{"compound": "V2Pd3Au3", "space_group": "Fmmm, orthorhombic", "method": "WC", "DOS near E_F (about ±0.2 eV) [states/eV per atom]": 1.203, "spin polarization near the Fermi level [%]": 93.63, "largest local spin magnetic moment μ_spin [Bohr magnetons]": 2.181}
{"compound": "Ti6IrNi", "space_group": "Pm-3, cubic", "method": "RPA@r2SCAN", "enthalpy of formation [eV per atom]": -0.33}
{"compound": "MnFe2PtPd2", "space_group": "C2/m, monoclinic", "method": "PET-OMat-S (machine-learned potential)", "arithmetic mean of the Voigt and Reuss shear moduli [GPa]": 67.39, "VRH Young's modulus [GPa]": 177.4, "VRH Poisson's ratio": 0.316, "longitudinal wave velocity of the polycrystalline aggregate [km s⁻¹]": 4.741, "aggregate shear-wave velocity V_S [km s⁻¹]": 2.458, "elastic-constant Debye temperature T_D [K]": 337.8}
{"compound": "Hf4TiMo", "space_group": "Amm2, orthorhombic", "method": "PBEsol", "atomic volume [Å³ per atom]": 19.6}
{"compound": "LaNbVSi2C", "space_group": "P4/mmm, tetragonal", "system": "at a pressure of 5 GPa", "method": "PBEsol", "DOS near E_F (about ±0.4 eV) [states/eV per atom]": 0.581}
{"compound": "ordered In0.875Al0.125N", "space_group": "Cm, monoclinic", "system": "at a pressure of 8 GPa", "method": "mBJ", "electron band mass [mₑ]": 0.15}
{"compound": "Ca2Se3", "space_group": "P-1, triclinic", "method": "r2SCAN", "atomic volume [Å³ per atom]": 26.5}
{"compound": "ordered ZnS0.5Te0.5", "space_group": "I-42d, tetragonal", "method": "r2SCAN", "direction-averaged hole mass m_h (harmonic mean) [mₑ]": 0.359}
{"compound": "W6Ni7", "space_group": "R-3m, rhombohedral", "method": "LDA", "theoretical bandgap [eV]": 0.00}
{"compound": "Ru12Al2Ga", "space_group": "I4/m", "method": "r2SCAN", "enthalpy of formation [eV per atom]": -0.06}
{"compound": "Ba2Ca2SbBiSe", "space_group": "I4mm, tetragonal", "method": "HSE12", "theoretical bandgap [eV]": 1.17}
{"compound": "Rb3MnO4", "space_group": "I-42m, tetragonal", "system": "at a pressure of 0.5 GPa", "method": "HSE06", "magnetic moment per atom [μB/atom]": 0.25}
{"compound": "CdRuNi2C", "space_group": "P4/mmm, tetragonal", "system": "under uniaxial strain of +4.5% in the [100] direction", "method": "MACE-MPA-0 (machine-learned potential)", "atomic volume [Å³ per atom]": 12.5}
{"compound": "NaCdF3", "space_group": "R3c, rhombohedral", "system": "under uniaxial strain of -1% in the [11-20] direction", "method": "DD-PBE0", "E_onset (α = 10 μm⁻¹) [eV]": 9.424, "reflectance R at λ = 589 nm [%]": 2.172, "real part of the complex refractive index at 589 nm": 1.346, "imaginary part of the refractive index at 589 nm": 0.000, "real part of the complex refractive index at 193 nm": 1.404, "imaginary part of the refractive index at 193 nm": 0.000}
{"compound": "tetragonal CaTiO3", "space_group": "I4/mcm", "system": "+1.6% uniaxial strain along [100]", "method": "G0W0+BSE", "binding energy of the lowest zero-momentum exciton [eV]": 0.479, "refractive index at 589 nm including excitonic effects": 2.440, "expt.": "unstrained CaTiO3 (perovskite, Pnma): refractive index = 2.34 (mean index)"}
{"compound": "SnO", "space_group": "P-62m, hexagonal", "method": "HSE06", "theoretical bandgap [eV]": 0.00, "expt.": "SnO (P4/nmm): band gap = 0.7 eV (indirect, approximate)"}
{"compound": "PtNi4Al5", "space_group": "P4/m, tetragonal", "system": "(001) plane strained biaxially by -1%", "method": "r2SCAN", "relative change in the (001) interplanar spacing [%]": 1.588}
{"compound": "YIr2GeP", "space_group": "I4mm", "method": "PBEsol", "atomic volume [Å³ per atom]": 16.3}
{"compound": "CS2", "space_group": "Pbcn, orthorhombic", "system": "at a pressure of 2 GPa", "method": "LDA", "theoretical bandgap [eV]": 2.33}
{"compound": "Co4Al3Si", "space_group": "P4/mmm", "method": "r2SCAN", "elastic modulus C13 [GPa]": 145.7, "elastic modulus C33 [GPa]": 297.4, "elastic modulus C44 [GPa]": 153.2, "largest local spin magnetic moment μ_spin [Bohr magnetons]": 0.725, "orbital moment m_orb of the most strongly magnetic element [Bohr magnetons]": 0.008, "VRH Poisson's ratio": 0.249}
{"compound": "cubic perovskite KOsO3", "method": "r2SCAN", "DOS near E_F (about ±0.2 eV) [states/eV per atom]": 0.581, "arithmetic mean of the Voigt and Reuss shear moduli [GPa]": 115.0, "VRH Young's modulus [GPa]": 293.4, "elastic modulus C11 [GPa]": 406.5, "elastic modulus C12 [GPa]": 124.7, "elastic modulus C44 [GPa]": 100.3}
{"compound": "ScMgAg2Au3", "space_group": "C2, monoclinic", "method": "HSE06", "atomic volume [Å³ per atom]": 18.6}
{"compound": "Cd5HgSTe5", "space_group": "Pmm2, orthorhombic", "method": "PBEsol", "remark": "doubtful: the gap is so narrow that the bands may be inverted", "direction-averaged hole mass m_h (harmonic mean) [mₑ]": 0.082}
{"compound": "ordered As2Se0.25S1.25Te1.5", "space_group": "Pm, monoclinic", "method": "vdW-DF-cx", "theoretical lowest direct band-gap energy E_dir [eV]": 0.312}